First-principles data

formula, case, functional, ionisation energy [eV]
alpha-aluminum oxide, "(0001) facet, 4.3 Å thick film", HSE06@PBE, 6.9